DFT results

According to r²SCAN-D4//ωB97X-D3(BJ), dissociation of hexafluoroacetylacetonate from Pd(OH)(hfac) in the gas phase (hfac: hexafluoroacetylacetonato) (remark: not checked against measurements) has a bond dissociation energy (BDE) at 0 K of 3.39 eV.